Formula  Case  Functional  Remark  Result
V_O containing one H in a-InGaZnO4  -1 charge state, H–Ga and H–In bond lengths 1.65 and 2.09 Å, shortest H···O distance 2.52 Å  DFT-r2SCAN  a learned potential made the glass; this method's wavenumbers just missed their lab check  highest harmonic wavenumber of H 1625 cm-1; Bader charge of H -0.49 e
methyl-functionalized amorphous SiO2 (model of SiOCH) with 2.8 Si-CH3/nm² and 1.4 OH/nm²  reaction [CHO2]* + Ru(tmm)(CO)3 → [CHO2]Ru(tmm)(CO)2* + CO (Ru(tmm)(CO)3 = tricarbonyl(trimethylenemethane)ruthenium) at a full inhibitor layer of HCOOH (bound by HCOOH + OH* → CHO2* + H2O; 1.4 per nm²), less one molecule per cell,, 1.45 nm² surface unit cell  HSE06-D3(BJ)//r2SCAN+rVV10  not checked against measurements; from a constrained structure, not a true saddle; one patch of a glass that a learned potential made; the slab may have a lower form  transition-state energy (relative to the separated reactants) 1.39 eV; activation barrier (from the adsorbed state) 1.98 eV
monoclinic HfO2  pair made of C incorporated on the O sublattice and Si incorporated on the Hf sublattice, charge +2, at a 3-fold site of O, C1 symmetry, local vibrational mode: the 2nd highest of 2  RPBE at r2SCAN's lattice  its lab check passed, but had no case like this; may lie within the host's longitudinal optical band  harmonic wavenumber 858 cm-1
hydroxylated m-ZrO2(-111) slab carrying 4.5 bridging OH per nm²  reaction MoOCl4 → MoOCl3* + Cl*, 1.33 nm² surface unit cell  rev-vdW-DF2//r2SCAN+rVV10  not checked against measurements; other bonds change too  reaction energy (from the separated reactants to the adsorbed products) -2.09 eV
the reaction SiHOC(CH3)(CHC(CH3)(O))* → SiOC(CH3)(CHC(CH3)(O))* + H* on Rh(211)  -  harmonic transition-state theory on optB88-vdW//rev-vdW-DF2  the same calculation in rev-vdW-DF2 missed its lab check on barriers; a bond is so stretched that an adsorbate may be little more than its pieces  log10 of the forward rate constant in s⁻¹ (200 °C) 12.8; log10 of the forward rate constant in s⁻¹ (300 °C) 12.8; log10 of the forward rate constant in s⁻¹ (400 °C) 12.8
amorphous Al2O3 with 7.2 OH per nm²  reaction CHO2* + H2 → HCOOH + H* at a full inhibitor layer of HCOOH (bound by HCOOH + OH* → CHO2* + H2O; 4.5 per nm²), 1.11 nm² cell, gas at 10 Pa  transition-state theory on optB88-vdW//r2SCAN+rVV10  r2SCAN+rVV10 missed its lab check on layers' densities and losses; one patch of a glass that a learned potential made; the loss may only thin the layer; the slab has a lower form  log10 of the net rate per site in s⁻¹, ignoring competing reactions (150 °C) -19.8; log10 of the net rate per site in s⁻¹, ignoring competing reactions (250 °C) -14.6; log10 of the net rate per site in s⁻¹, ignoring competing reactions (350 °C) -11.0; log10 of the net rate per site in s⁻¹, ignoring competing reactions (450 °C) -8.5
gallium zinc oxide (amorphous, 1 Ga per 1 Zn)  Ga atom (with a share of the trapped electrons; neighbours O at 1.88, 1.92 and 2.00 Å; nearest metal Ga at 2.41 Å; 2.68 Å from the defect) at interstitial H (charge -1; as a hydroxyl; nearest metals Ga at 2.4 Å, Ga at 2.5 Å, Zn at 2.5 Å, Ga at 2.7 Å and Ga at 2.9 Å)  HSE06 ΔSCF on r2SCAN geometries  not checked against measurements; a learned potential made the glass; metals trap two of the electrons, and in HSE06 such forms are almost never as stable as charge +1; includes a lasting rearrangement of the glass; without the cell's charged background, about 0.2 eV higher per unit of positive charge  core-level Ga 2p binding-energy shift (relative to its element's mean in the defect-free film) -0.32 eV
Sb substituting for Si at the coincidence interface of C54 TiSi2(001) with Si-terminated 3C-SiC(111)  most stable site, one solute atom per 0.59 nm², matched at 3:7 surface cells, rotated by 10.7°, SiC strained by 1.6% and 1%, with a the shortest axis and c the longest  DFT-r2SCAN  an idealized interface, with no sites tried inside the SiC  shortest Sb-Si distance from the solute 2.53 Å; shortest Sb-Ti distance from the solute 2.67 Å; shortest Sb-C distance from the solute 3.15 Å; Bader charge of the Sb solute -0.63 e; Hirshfeld magnetic moment of the Sb solute 0.00 μB; Voronoi volume of the Sb solute 16.8 Å³
aqueous cleavage of the Al-N bond of [Al(OH)3-NH2]⁻ (a cluster model of AlN in an alkali) by H2O2 (keeping its O-O bond)  3 additional explicit water molecules, 1 M etchant, pathway in which the metal first binds the incoming group  ωB97M-V/SMD//B3LYP-D4  this method missed its lab check; the metal has fewer neighbors than in many solids, so may react far more easily than its film; the metal may hold too few waters; ωB97M-V's barriers on metals are below measured ones  Gibbs energy barrier at 25 °C (largest rise from the reactants or any minimum reached first) 42.8 kJ/mol; log10 of the Eyring rate per bond in s⁻¹ (25 °C, 1 mol/L of etchant) 5.3
gaseous SiH2(NEt2)  name: (diethylamido)dihydridosilicon  binary-encounter-Bethe (BEB) theory on Hartree-Fock orbitals with an ωB97M-V threshold  not checked against measurements  total electron-impact ionization cross section at 50 eV 15.9 Å²; total electron-impact ionization cross section at 70 eV 16.8 Å²; total electron-impact ionization cross section at 100 eV 16.2 Å²; total electron-impact ionization cross section at 200 eV 12.7 Å²; total electron-impact ionization cross section at 500 eV 7.34 Å²; total electron-impact ionization cross section at 1000 eV 4.42 Å²
surface reaction Al(C2H5)3(ads) → Al(C2H5)2(ads) + C2H5(ads) on Al/Sc-terminated Al3Sc(111) with preadsorbed Sc at a coverage of 10.3 nm⁻²  1.16 nm² surface supercell  harmonic transition-state theory on rev-vdW-DF2  this method missed its lab check on clean surfaces' barriers; the saddle has no imaginary mode on a rigid slab; the surface itself rearranges; the program warned about an electronic state; may be too fast, as any rise to the separated fragments isn't counted  log10 of the reaction probability per collision from the gas (300 °C) 0.0
bare β-Si3N4(0001)  etch step CF3I(g) → CF2 (on 1 N) + F (on 1 Si) + I (on 1 Si) (CF3I breaking its C-I bond), 1.50 nm² cell  HSE06-D3(BJ)//r2SCAN+rVV10  not checked against measurements; the surface is metastable, as it has a lower form  adsorption energy before reaction (negative if bound) -1.32 eV; reaction energy (from the separated reactants to the product) -5.16 eV